NbMoN2 (space group P-3m1)
functional: PET-OMat-S (machine-learned potential)
lowest zone-centre optic mode frequency (negative when imaginary): 160.5 1/cm

aluminum oxide bromide (space group Pmmn, No. 59)
functional: DSH
theoretical Eg (direct): 7.229 eV

TiWNiCu (space group Pm, No. 6)
functional: SevenNet-0 (machine-learned potential)
remark: doubtful: it relaxed to a cell whose proportions differ from the given one's by over 8%
formation energy per atom: -0.16 eV per atom

TaAu3 (space group I4/mmm, No. 139)
functional: r2SCAN
DOS within ~0.2 eV of EF: 0.360 states/eV per atom
average band velocity magnitude at EF: 5.709 10⁵ m/s
GH: 51.98 GPa
Hill Young's modulus EH: 143.5 GPa
elastic constant C11: 254.6 GPa
elastic constant C12: 151.6 GPa

ordered LiBr0.5I0.5 (space group P4/mmm, No. 123)
functional: PBEsol
remark: doubtful
directionally averaged hole effective mass (harmonic mean): 0.836 m₀

ZrAs2O6F2 (space group P-3m1, No. 164), under uniaxial strain of -2.4% in the [0001] direction
functional: GW (G0W0@HSE06)
theoretical Eg (direct): 7.362 eV

calcium metatantalate (space group P4/mmm, No. 123), constrained to the SrTa2O6 lattice
functional: revTPSS
theoretical energy gap: 2.09 eV
lab value: unstrained CaTa2O6 (phase not stated): band gap = 4.0 eV

krypton (space group R-3m, No. 166)
functional: r²SCAN+D3(BJ)
GH: 1.90 GPa
Hill Young's modulus EH: 4.75 GPa
total energy with respect to the face-centered cubic phase: 0.00 meV atom⁻¹
Poisson's ratio νH in the Hill approximation: 0.249

PtSn (space group Pm-3m, No. 221)
functional: r2SCAN
formation energy per atom: -0.16 eV per atom
lab value: PtSn (NiAs type, P63/mmc): formation enthalpy = -117 kJ/mol, or -0.607 eV/atom (298 K)

Sc6Ru4FeCo (space group P4/mmm, No. 123), under uniaxial strain of +2% in the [100] direction
functional: HSE06
remark: doubtful
cell volume per atom: 16.7 Å3/atom

Ti4Al2Sn5Ge (space group Cm)
functional: r2SCAN
⟨dNN⟩ (Al site, 12-fold coordination): 3.021 angstrom

Pb2SnCdTe4 (space group R-3m)
functional: HSE06
theoretical energy gap: 0.55 eV